Calculated properties

ScRh2Al (Fm-3m)
functional: r2SCAN
mass per unit volume: 7.80 g/cm³
cohesive energy per atom: 5.79 eV per atom
D(E$_F$): 0.117 per eV per atom

LiYGe (P-62m)
functional: r2SCAN+rVV10
mass per unit volume: 4.60 g/cm³
formation energy with respect to competing phases: -85 meV atom⁻¹
cohesive energy per atom: 4.17 eV per atom
D(E$_F$): 0.04 per eV per atom

monoclinic Bi$_{10}$Mo$_3$O$_{24}$ (C2)
functional: r2SCAN
mass per unit volume: 7.87 g/cm³
formation energy with respect to competing phases: -4 meV atom⁻¹
cohesive energy per atom: 4.54 eV per atom

triclinic Sr$_{15}$Cu$_8$InIr$_8$O$_{48}$ (P1)
functional: r2SCAN+U
mass per unit volume: 7.17 g/cm³
formation energy with respect to competing phases: 22 meV atom⁻¹
D(E$_F$): 0.04 per eV per atom

NiWO4 (P2/c)
functional: r2SCAN
mass per unit volume: 8.00 g/cm³
formation energy with respect to competing phases: -60 meV atom⁻¹

monoclinic Rb$_2$Sn$_3$Br$_8$ (C2/m)
functional: r2SCAN+rVV10
mass per unit volume: 3.89 g/cm³
formation energy with respect to competing phases: 69 meV atom⁻¹
cohesive energy per atom: 3.00 eV per atom

monoclinic AgAu$_5$ (Cm)
functional: r2SCAN
mass per unit volume: 17.25 g/cm³
formation energy with respect to competing phases: 15 meV atom⁻¹
cohesive energy per atom: 3.36 eV per atom
D(E$_F$): 0.28 per eV per atom

tetragonal Ga$_2$TeS$_2$ (I4$_1$md)
functional: r2SCAN+rVV10
mass per unit volume: 4.34 g/cm³
formation energy with respect to competing phases: -18 meV atom⁻¹
cohesive energy per atom: 3.63 eV per atom

monoclinic As$_2$TeSe$_2$ (P2$_1$/c)
functional: r2SCAN
mass per unit volume: 4.88 g/cm³
formation energy with respect to competing phases: -3 meV atom⁻¹
cohesive energy per atom: 2.71 eV per atom

orthorhombic YCuGa$_2$ (Cmmm)
functional: r2SCAN
mass per unit volume: 6.63 g/cm³
formation energy with respect to competing phases: 10 meV atom⁻¹
cohesive energy per atom: 4.01 eV per atom
D(E$_F$): 0.45 per eV per atom

monoclinic Nd(OH)$_2$Br (P2$_1$/m)
functional: r2SCAN
mass per unit volume: 5.27 g/cm³
formation energy with respect to competing phases: -52 meV atom⁻¹

monoclinic Ag$_2$HgGeS$_4$ (Pc)
functional: r2SCAN
mass per unit volume: 5.53 g/cm³
formation energy with respect to competing phases: -9 meV atom⁻¹
cohesive energy per atom: 3.02 eV per atom
observed: Ag2HgGeS4 (orthorhombic): density = 5.629 g/cm³ (X-ray density)

triclinic Co$_2$Ni$_{13}$ (P$\bar{1}$)
functional: PBEsol
mass per unit volume: 9.39 g/cm³
formation energy with respect to competing phases: 4 meV atom⁻¹
D(E$_F$): 1.34 per eV per atom

tetragonal LaRh$_2$Ge$_2$ (I4/mmm)
functional: r2SCAN
mass per unit volume: 8.71 g/cm³
formation energy with respect to competing phases: -48 meV atom⁻¹
cohesive energy per atom: 5.48 eV per atom
D(E$_F$): 0.49 per eV per atom

orthorhombic Mn$_3$ClF$_5$ (Cmmm)
functional: r2SCAN+U
mass per unit volume: 3.79 g/cm³
formation energy with respect to competing phases: 37 meV atom⁻¹

orthorhombic Hf$_2$Zn$_3$Al (Pmm2)
functional: r2SCAN
mass per unit volume: 9.62 g/cm³
formation energy with respect to competing phases: 5 meV atom⁻¹
cohesive energy per atom: 3.81 eV per atom
D(E$_F$): 0.40 per eV per atom

monoclinic Hf$_2$Fe$_7$ (C2/m)
functional: r2SCAN
mass per unit volume: 10.07 g/cm³
formation energy with respect to competing phases: 32 meV atom⁻¹
cohesive energy per atom: 5.18 eV per atom
D(E$_F$): 0.54 per eV per atom

tetragonal TaMo$_2$B$_2$ (P4/mbm)
functional: r2SCAN
mass per unit volume: 11.13 g/cm³
formation energy with respect to competing phases: 97 meV atom⁻¹
cohesive energy per atom: 6.82 eV per atom
D(E$_F$): 0.48 per eV per atom

orthorhombic Ba$_3$Sb$_2$O (Cmcm)
functional: r2SCAN+rVV10
mass per unit volume: 5.49 g/cm³
formation energy with respect to competing phases: 91 meV atom⁻¹
cohesive energy per atom: 4.21 eV per atom
D(E$_F$): 0.20 per eV per atom

hexagonal Gd$_2$Ru$_3$Al (P6$_3$/mmc)
functional: r2SCAN
mass per unit volume: 9.80 g/cm³
formation energy with respect to competing phases: -20 meV atom⁻¹
cohesive energy per atom: 5.52 eV per atom
D(E$_F$): 0.60 per eV per atom

tetragonal Ti$_2$VMo$_2$ (I4/mmm)
functional: r2SCAN
mass per unit volume: 7.22 g/cm³
formation energy with respect to competing phases: 74 meV atom⁻¹
cohesive energy per atom: 5.09 eV per atom
D(E$_F$): 1.19 per eV per atom

orthorhombic Ca$_2$SiS$_4$ (Pnma)
functional: r2SCAN+rVV10
mass per unit volume: 2.30 g/cm³
formation energy with respect to competing phases: -33 meV atom⁻¹
cohesive energy per atom: 4.86 eV per atom

orthorhombic NbMnB$_3$ (Cmcm)
functional: PBEsol
mass per unit volume: 6.85 g/cm³
formation energy with respect to competing phases: -3 meV atom⁻¹
D(E$_F$): 0.24 per eV per atom

orthorhombic KLuZnSe$_3$ (Cmcm)
functional: r2SCAN
mass per unit volume: 5.34 g/cm³
formation energy with respect to competing phases: 14 meV atom⁻¹
cohesive energy per atom: 3.97 eV per atom

monoclinic Mg$_6$Ag$_3$Cd (P2$_1$/m)
functional: r2SCAN
mass per unit volume: 5.02 g/cm³
formation energy with respect to competing phases: 11 meV atom⁻¹
cohesive energy per atom: 2.15 eV per atom
D(E$_F$): 0.27 per eV per atom

cubic Sc$_4$C$_3$ (Pm$\bar{3}$m)
functional: r2SCAN+rVV10
mass per unit volume: 3.57 g/cm³
cohesive energy per atom: 6.16 eV per atom
D(E$_F$): 0.533 per eV per atom

tetragonal Ba$_6$Ga$_2$O$_8$(O$_2$) (I4/m)
functional: r2SCAN
mass per unit volume: 5.79 g/cm³
formation energy with respect to competing phases: 28 meV atom⁻¹
cohesive energy per atom: 5.10 eV per atom

cubic CaGdAl$_4$ (F$\bar{4}$3m)
functional: r2SCAN
mass per unit volume: 4.07 g/cm³
formation energy with respect to competing phases: 17 meV atom⁻¹
cohesive energy per atom: 3.86 eV per atom
D(E$_F$): 0.44 per eV per atom

tetragonal ordered ScSe$_{0.8}$S$_{0.2}$ (I4/m)
functional: r2SCAN+rVV10
mass per unit volume: 4.83 g/cm³
formation energy with respect to competing phases: 37 meV atom⁻¹
cohesive energy per atom: 5.40 eV per atom
D(E$_F$): 0.38 per eV per atom

BeGeSb2 (I-42d)
functional: r2SCAN+rVV10
mass per unit volume: 5.38 g/cm³
formation energy with respect to competing phases: 15 meV atom⁻¹
cohesive energy per atom: 3.37 eV per atom

tetragonal Zr$_2$Ga (I4/mcm)
functional: r2SCAN
mass per unit volume: 6.86 g/cm³
cohesive energy per atom: 5.27 eV per atom
D(E$_F$): 0.849 per eV per atom

tetragonal RuPt$_8$ (I4/mmm)
functional: r2SCAN
mass per unit volume: 20.09 g/cm³
formation energy with respect to competing phases: -1 meV atom⁻¹
cohesive energy per atom: 5.76 eV per atom
D(E$_F$): 0.92 per eV per atom